{"formula": "SnGeSi2O8", "sg": "Cmm2, no. 35", "case": "(001) in-plane biaxial strain of -3%", "xc": "GW (G₀W₀@PBE)", "calculated smallest direct gap [eV]": 5.237}
{"formula": "MnGeO4", "sg": "Cmmm, no. 65", "xc": "DFT-PBE", "E_form [eV per atom]": -1.6}